[DFT-HSE06] monoclinic GeSiO4 (P2_1/c), neutral Ge-on-Si antisite (Ge_Si), 36-atom simulation cell: calculated maximum gap around the Fermi energy = 4.554 eV, calculated occupied-unoccupied gap = 4.554 eV